Calculated properties

r2SCAN meta-GGA gives Ag5Fe3Ga2S10 (silver iron gallium sulfide) (space group Pm, No. 6) a ΔH_f of -0.5 eV atom⁻¹.
r2SCAN meta-GGA predicts that NdCu2Sn2 (space group P4/nmm) has a ΔH_f of -0.5 eV atom⁻¹.
r2SCAN meta-GGA gives Tl3SbS4 (space group P-1, No. 2) a ΔH_f of -0.4 eV atom⁻¹.
r2SCAN meta-GGA predicts that Ni2InSbO6 (space group R3, No. 146) has a ΔH_f of -1.5 eV atom⁻¹.
r²SCAN+rVV10 predicts that Rb2SmScTe4 (rubidium samarium scandium telluride) (space group R-3m, No. 166) has a ΔH_f of -1.6 eV atom⁻¹.
r2SCAN meta-GGA gives Li2BeSi (lithium beryllium silicide) (space group F-43m, No. 216) a ΔH_f of -0.2 eV atom⁻¹.
r2SCAN meta-GGA gives SrYb4Si5O17 (space group P21/m) a ΔH_f of -3.3 eV atom⁻¹.
r2SCAN meta-GGA predicts that Re4CoOs3 (space group Amm2) has a ΔH_f of -0.1 eV atom⁻¹.
r2SCAN meta-GGA predicts that Ba2Ca(BO3)2 (space group R-3m, No. 166) has a ΔH_f of -3.1 eV atom⁻¹.
r2SCAN meta-GGA predicts that Ni3Fe3O8 (nickel iron oxide) (space group Imm2, No. 44) has a ΔH_f of -1.4 eV atom⁻¹.
r2SCAN meta-GGA predicts that KFeO(SO4) (space group Cc, No. 9) has a ΔH_f of -1.7 eV atom⁻¹.
r²SCAN+rVV10 predicts that SrSnI4 (strontium tin iodide) (space group C2/m, No. 12) has a ΔH_f of -1.2 eV atom⁻¹.
HSE06 hybrid DFT gives PbF2 (lead fluoride) (space group Fm-3m, No. 225) a ΔH_f of -2.4 eV atom⁻¹. Experiment gives it a formation enthalpy of -676.13 kJ/mol (beta).
r2SCAN meta-GGA predicts that BaFeAlTe4 (barium iron aluminum telluride) (space group Imm2, No. 44) has a ΔH_f of -0.7 eV atom⁻¹.
DFT (PBE) predicts that K2ZrS3 (potassium zirconium sulfide) (space group Cmc21, No. 36) has a ΔH_f of -1.5 eV atom⁻¹.
r2SCAN meta-GGA gives BaVRuH6 (space group Fdd2) a ΔH_f of -0.3 eV atom⁻¹.